compound, symmetry, system, functional, density of states within about 0.2 eV of the Fermi level [states/eV per atom], spin polarisation near the Fermi level [%], largest spin moment on one atom [μB]
La3Co2Ni4, C2/m, "(010) surface, 5.9 Å film", r2SCAN meta-GGA, 0.528, -30.93, 1.776